Computed values

formula; system; theory; remark; reactive adsorption energy from the gas (negative if exothermic) [eV]
TaCl5 on fluorinated wurtzite ZnO(10-10), surface F density 11.9 × 10¹⁴ cm⁻²; coverage 0.75 per nm², reacted: split into TaCl4 (on F, O and Zn) and Cl (on Zn), 1 Ta-Cl bond opened; r2SCAN+rVV10; "not checked against measurements; the surface is metastable, as it has a lower form; other products may be lower"; -2.68
SiMe2(NMe2)2 adsorbed on bare θ-TaN(0001), ending in Ta; coverage 1.12 per nm², reacted: split into SiC4H12N (on Ta) and C2H6N (on Ta), 1 Si-N bond opened; rev-vdW-DF2; "the same calculation in r2SCAN+rVV10 missed its lab check; the surface is metastable, as it has a lower form; other products may be lower"; -2.92
AcOH adsorbed on the bare AlN(10-10) surface; coverage 1.08 per nm², reacted: split into C2H3O2 (on Al) and H (on N), 1 O-H bond opened; rev-vdW-DF2//r2SCAN+rVV10; "not checked against measurements; other products may be lower"; -4.39
SiMe3Cl adsorbed on bare Mo(110); coverage 0.89 per nm², reacted: split into SiC3H9 (on Mo) and Cl (on Mo), 1 Si-Cl bond opened; rev-vdW-DF2; "the same calculation in r2SCAN+rVV10 missed its lab check; other products may be lower"; -2.35
F2 on the bare copper (111) surface; coverage 1.14 per nm², reacted: split into 2 × F (on Cu), 1 F-F bond opened; RPBE; the same calculation in r2SCAN+rVV10 missed its lab check; -5.25
HBr on the aminated (001) surface of monoclinic HfO2, carrying 3.8 bridging NH2 and 3.8 bridging OH groups per nm²; coverage 0.95 per nm², reacted: split into Br (on Hf) and H (on O), 1 Br-H bond opened; HSE06-D3//r2SCAN+rVV10; "not checked against measurements; the surface is metastable, as it has a lower form; other products may be lower"; -1.65
O2 on the bare tungsten (110) surface; coverage 0.88 per nm², reacted: split into 2 × O (on W), 1 O-O bond opened; RPBE; "the same calculation in r2SCAN+rVV10 missed its lab check; other products may be lower"; -7.68
CF3 on clean Si(100)-p(2×2) with buckled dimers; coverage 0.85 per nm², reacted: split into CF2 (on Si) and F (on Si), 1 C-F bond opened; ωB97M-V//r2SCAN+rVV10; "the same calculation in r2SCAN+rVV10 missed its lab check; other products may be lower"; -4.24
CO on the Si0.5Ge0.5(100) surface bearing OH on Si and H on Ge of every dimer in the alternate-side configuration; coverage 0.82 per nm², reacted: its C on 1 Ge and 1 Si, inserted into a surface bond, and in the surface 1 Ge-Si bond opened; RPBE-D3//r2SCAN+rVV10; "not checked against measurements; one random arrangement of the alloy; other products may be lower"; -0.30
SiH3 adsorbed on Ru(0001), with a quarter layer of O in hcp hollows (2×2); coverage 0.99 per nm², reacted: split into SiH2 (on O and Ru) and H (on Ru), 1 Si-H bond opened; RPBE; "not checked against measurements; other products may be lower"; -3.28
HCl on an a-Si3N4 slab with 4.3 NH2 and 4.3 NH per nm²; coverage 0.86 per nm², reacted: split into Cl (unbound) and H (on N), 1 Cl-H bond opened; RPBE-D3//r2SCAN+rVV10; "not checked against measurements; one small patch, and a learned potential made the glass; the surface is metastable, as it has a lower form; other products may be lower"; -1.30
GaMe3 adsorbed on bare Co(0001); coverage 1.19 per nm², reacted: split into GaCH3 (on Co) and 2 × CH3 (on Co), 2 Ga-C bonds opened; rev-vdW-DF2; "the same calculation in r2SCAN+rVV10 missed its lab check; other products may be lower"; -2.45
CF2 on 1 ML H-capped 4H-SiC(0001) (one H atop each top Si); coverage 1.02 per nm², reacted: CHF2 (with H from the surface, on Si); r2SCAN+rVV10; "not checked against measurements; other products may be lower"; -2.51
adsorbed ClF3 on rutile TiO2(110) after chlorination to 2.6 terminal plus 2.6 bridging Cl per nm²; coverage 0.87 per nm², reacted: split into F2Cl (on Cl) and F (on Ti), 1 Cl-F bond opened; ωB97M-V//r2SCAN+rVV10; "not checked against measurements; depends on the slab's thickness; other products may be lower"; -1.48
GaEt3 adsorbed on bare amorphous InGaZnO4; coverage 0.86 per nm², reacted: split into GaC4H10 (on O) and C2H5 (on Ga), 1 Ga-C bond opened; HSE06-D3//r2SCAN+rVV10; "not checked against measurements; one small patch, and a learned potential made the glass; other products may be lower"; -2.89
HCl on GaN(0001) with 75% of top Ga sites capped by OH and 25% by H2O; coverage 0.95 per nm², reacted: split into Cl (unbound) and H (on O), 1 Cl-H bond opened; rev-vdW-DF2//r2SCAN+rVV10; "not checked against measurements; the slab has an unscreened polarization field; the surface is metastable, as it has a lower form; other products may be lower"; -0.89